At the r2SCAN meta-GGA level, CsK$_2$SbF$_6$ (R3, No. 146) shows a ΔE(VB1–VB2) of 1.91 eV.
According to r²SCAN+U, perovskite-type EuRh$_3$B has a mean Eu spin magnetic moment including the spin polarization it induces of 5.97 μB.
At the r²SCAN+U+rVV10 level, CrO(PO$_4$) (P4/n, No. 85) shows a valence-band effective DOS at 300 K of 1.6e+21 cm⁻³, a spacing between the uppermost valence band and the next one of like spin of 0.00 eV and a depth of the opposite-spin valence-band top below the VBM of 0.52 eV.
According to r²SCAN+rVV10, BaSr$_3$P$_2$Br$_2$ (Cm, No. 8) has a NN Sr–P separation of 3.00 Å, a NN Ba–P separation of 3.12 Å and a NN Sr–Br separation of 3.28 Å.
According to r2SCAN meta-GGA, ScNiGa (Pnma) has a NN Ni–Ga separation of 2.42 Å and a NN Sc–Ni separation of 2.69 Å.
According to r²SCAN+U, KVHBP$_2$O$_9$ (P$\bar{1}$, No. 2) has a CBM effective mass of 7.70 m_e.
According to r²SCAN+rVV10, lithium ditellurite (P2$_1$/c, No. 14) has a hull distance of 0.0 meV/atom, a cohesion energy of 4.08 eV per atom, a crystal density of 4.77 g/cm^3 and a DFT+SOC formation energy of -1.566 eV per atom.
At the r2SCAN meta-GGA level, CaSc$_2$Mg (P4mm, No. 99) shows a real part of the dielectric function at 633 nm of -6.4 and an imaginary dielectric function ε$_2$(633 nm) of 16.
According to r2SCAN meta-GGA, Nb$_4$MnPt$_5$ (P4/mmm, No. 123) has a magnitude of m$_s$(Mn) with SOC of 4.04 μB.
According to r²SCAN+rVV10 shifted to the HSE06 gap, CaLa2Te4 (P2/m) has a RI at 589 nm (53° from the c axis) of 3.15, a n$_b$(589 nm) of 3.23 and a refractive index at 589 nm in a direction 34° from the a axis of 3.64.
According to r2SCAN meta-GGA, Sc$_3$Si (Pnma, No. 62) has a Sc 3d PDOS per atom integrated over occupied states of 1.8, a Sc 3d-band center vs. E$_F$ (occupied states) of -1.26 eV, a Si 3p PDOS per atom integrated over occupied states of 3.5 and a Si 3p-band center vs. E$_F$ (occupied states) of -2.57 eV.
According to r2SCAN meta-GGA, LiCu$_2$VSe$_4$ (P$\bar{4}$2m, No. 111) has an electron DOS mass m$_{de}$ of 5.0 m_e, an effective density of states in the conduction band at 300 K of 2.8e+20 cm⁻³, an energy distance from the lowest conduction band to the next of 0.12 eV, an effective mass (holes) of 0.73 m_e, a hole density-of-states effective mass of 1.9 m_e and a valence-band effective DOS at 300 K of 6.6e+19 cm⁻³.